Within rev-vdW-DF2//r2SCAN+rVV10, the etch step (*Ge)2(*SiH)Ge• + CH3Cl(g) → (*Ge)2(*SiH)GeCl + CH3(g) (the dangling bond taking Cl from CH3Cl) on Si0.5Ge0.5(100)-(2×1), with one H on each dimer atom (1.22 nm² cell) (remark: not checked against measurements; one random arrangement of the alloy) is found to have a binding energy of the reactant to the surface (negative if bound) of -0.25 eV, a relative energy of the separated products (separated reactants = 0) of 0.10 eV, an adsorbed product complex energy with respect to the isolated reactants of 0.03 eV and a desorption energy of the gas-phase product of 0.07 eV.
a van der Waals bilayer of MoSSe in AbA BcB registry with the Se sides of its two Se-Mo-S layers facing each other (1 GPa out-of-plane compression, bottom-to-top site notation, anions capitalized) was studied in r2SCAN+rVV10 (remark: not checked against measurements), where its interlayer separation measured between the facing planes of atoms equals 3.184 angstrom, its ΔV (top vacuum − bottom vacuum) equals -47.6 mV, its rigid-layer shear (C) mode frequency equals 20.4 1/cm, its interlayer breathing frequency ωLB in the rigid-layer model equals 36.9 1/cm, its EVB(K) − E_(VB−1)(K) equals 56 meV and its atom-averaged electrostatic potential of the upper layer minus that of the lower layer equals -44.7 mV.
Within r2SCAN with half a core hole, an O atom (of a hydroxyl; neighbours Zn at 1.99 Å (which has 4 O), Zn at 2.04 Å (4 O), Zn at 2.10 Å (5 O); H at 0.966 Å; 0.97 Å from the defect) at interstitial H (charge +1; as a hydroxyl; nearest metals Zn at 2.3 Å, Zn at 2.4 Å, Zn at 2.4 Å, Zn at 2.5 Å and Zn at 2.9 Å) in amorphous InZnO_x (In/Zn = 1/5) (1 eV smearing, energy calibration from the experimental ZnO peak position) (remark: not checked against measurements; a learned potential made the glass; includes a lasting rearrangement of the glass) is found to have an O K-edge XAS peak cross-section (1st of 5 peaks) of 1.03 Mb, a cross section at the 2nd of 5 maxima in the O K-edge NEXAFS of 1.01 Mb, a σ_abs at the 3rd of 5 O K-edge peaks of 1.15 Mb, a σ_abs at the 4th of 5 O K-edge maxima of 0.84 Mb and a σ_abs at the 5th of 5 O K-edge maxima of 0.59 Mb.
Within r²SCAN, interstitial Au in wurtzite BeO (P63mc) (remark: this charge state isn't settled) is found to have a net atomic charge of Au from Bader analysis, defect charge state -2 of -1.59 e, a net atomic charge of Au from Bader analysis, defect charge state -3 of -2.26 e and a net atomic charge of Au from Bader analysis, defect charge state -5 of -3.64 e.
Within r²SCAN, a complex of a C dopant on an As site and a H interstitial in c-BAs (charge 0, C3v symmetry, local vibrational mode: the 4th highest of 9) is found to have a kinetic energy distribution (KED) fraction for the C atom in the defect of 0.49, a fraction of the mode's kinetic energy on a B atom 1.70 Å from the defect's C atom (largest fraction among 3 such atoms) of 0.13, a squared amplitude of the normalized mass-weighted eigenvector on a B atom 1.70 Å from the defect C, 2nd largest of 3 such values of 0.12, a 3rd highest kinetic energy distribution (KED) fraction among the 3 boron atoms 1.70 Å from the defect's carbon of 0.12, a kinetic energy fraction of the mode localized on a B neighbor at 1.42 Å from the defect H of 0.08 and an angle between ⟨111⟩ and the displacement of the defect C atom of 1 °.
An In atom (neighbours O at 2.07, 2.15, 2.18 and 2.19 Å; H at 1.82 Å; nearest metal Zn at 2.88 Å; 1.82 Å from the defect) at an O vacancy holding one H (charge -1; as H on metal; the missing O was bonded to 3 In; nearest metals In at 1.4 Å, In at 2.2 Å, In at 2.6 Å, In at 3.6 Å and Ga at 3.8 Å) in amorphous In-Ga-Zn-O (In:Ga:Zn = 4:1:1) was studied in HSE06 on r2SCAN geometries (remark: such values missed their lab check, which had only other elements; a learned potential made the glass; metals trap two of the electrons, and in HSE06 such forms are almost never as stable as charge +1; includes a lasting rearrangement of the glass), where its ¹¹⁵In NMR quadrupolar coupling parameter C_Q equals 362 MHz and its ηQ equals 0.31.
An O atom (bonded to 3 Ga; 3.04 Å from the defect) at interstitial H (charge -1; as a hydroxyl; nearest metals Ga at 2.3 Å, Ga at 2.6 Å, Ga at 2.7 Å, Zn at 3.0 Å and Ga at 3.2 Å) in amorphous GaZnO_x (Ga/Zn = 5/1) was studied in HSE06 on r2SCAN geometries (remark: such values missed their lab check; a learned potential made the glass; metals trap two of the electrons; includes a lasting rearrangement of the glass; the sign means little, as η is near 1), where its oxygen-17 quadrupolar coupling C_Q equals 4.13 MHz.
Within r2SCAN+rVV10 on rev-vdW-DF2 geometries, an ordered monolayer of the carboxylic acid C3H6O2 (R-COOH → RCOO* + H*, R = ethyl, H* on a surface anion) on clean rutile TiO2 (110) surface (remark: not checked against measurements; sensitive to the slab's thickness; a small difference, which magnifies errors; at one density or more, protons moved, so the layer isn't quite the equation's product) is found to have a ΔE per added molecule (2.61 → 3.49 molecules/nm², ΔE < 0 favorable) of -1.5 eV.